Simulation summary

CH3OH on CO-precovered Mo(110) (12.5 CO/nm²), A = 1.12 nm² / r2SCAN+rVV10//rev-vdW-DF2 (remark: the same calculation in rev-vdW-DF2 missed its lab check on clean surfaces) / adsorption energy (negative if bound) -0.93 eV / change in adsorption energy from the clean surface (positive if weaker) 0.03 eV
Ru(CO)5_ads on ruthenium (0001) / rev-vdW-DF2 (remark: this method missed its lab check; a ligand is bound by another atom than usual; some starts fell apart, so it may be short-lived) / adsorption energy (negative if bound) -4.55 eV / formation energy (against Ru(s), CH4(g), H2O(g) and H2(g)) 5.79 eV
NiCl2 on the Al/Ni-terminated NiAl(110) surface at an initial Ni adatom coverage of 22.4 nm⁻², A = 0.94 nm² / RPBE//rev-vdW-DF2 (remark: the same calculation in rev-vdW-DF2 missed its lab check on clean surfaces; the surface itself rearranges; the layer rearranges into a higher form than its reference, and a lower one may exist; an adsorbed state may be short-lived) / adsorption energy (negative if bound) -3.62 eV / change in adsorption energy from the clean surface (positive if weaker) -1.62 eV
CF2 on the bare surface of amorphous HfO2, undissociated, 0.84 molecules/nm² / rev-vdW-DF2//r2SCAN+rVV10 (remark: not checked against measurements; one small patch, and a learned potential made the glass; at best metastable, as a reacted form is lower in r2SCAN+rVV10) / adsorption energy (negative if bound) -1.99 eV